Computed values

Calculations on a one-atom-thick Ru film lattice-matched to Mo(110) with r²SCAN+rVV10 (remark: the added element's arrangement is assumed) yield a work function of 4.50 eV. Calculations on a (10-10) slab of vanadium disilicide (space group No. 180) (outer planes as cut: V2/Si/Si2/V at depths of 0.0/0.7/1.3/2.0 Å) with rev-vdW-DF2 (remark: not checked against measurements) yield a work function of 4.01 eV. Experimentally, VSi2 (P6222) has a work function of 3.2 eV (298 K).